PBEsol gives LaFe$_{2}$C$_{2}$ (I4/mmm) (+3% (001) biaxial strain) a theoretical bandgap energy of 0.00 eV.
r2SCAN gives Ba4CaTe5 (I4/mmm) (+0.8% biaxial strain in the (110) plane) a strain energy per atom of 1.333 meV/atom and a mean biaxial stress (tension positive) of 0.622 GPa.
HSE06 gives HfCoGe$_{2}$ (P4/nmm) an elastic stiffness c44 of 108.3 GPa, a Poisson's ratio from the Hill-averaged bulk and shear moduli of 0.236, a longitudinal sound speed in the polycrystalline material of 5.145 km s⁻¹, a polycrystalline transverse sound velocity of 3.025 km s⁻¹ and a θ$_{D}$ from elastic constants of 399.5 K.
r2SCAN+rVV10 gives NaLi$_{3}$Be$_{2}$Te$_{3}$S (Cm) (remark: doubtful: the cell and its end members may not have kept one structure) an enthalpy of mixing ΔH$_{mix}$ from the Cm end members NaLi$_{3}$Be$_{2}$S$_{4}$ and NaLi$_{3}$Be$_{2}$Te$_{4}$ of 12.91 meV/atom.
r2SCANh predicts that SnGeO$_{4}$ (I$\bar{4}$m2) (-1.6% (001) biaxial strain) has a theoretical bandgap energy of 2.98 eV.
r2SCAN gives Y3AlN4 (R-3m) a volume per atom of 13.0 A^3/atom.
PET-MAD-S 1.6 (machine-learned potential) predicts that Hg$_{2}$SnSiAs$_{4}$ (I$\bar{4}$) (-1% (001) biaxial strain) has a min. optical phonon freq. at Γ (imag. as negative) of 31.04 cm⁻¹.
PBEsol gives Na$_{2}$SrGeI$_{6}$ (R3) (using the Na$_{2}$SrSnI$_{6}$ cell parameters) a theoretical min. direct gap of 3.014 eV.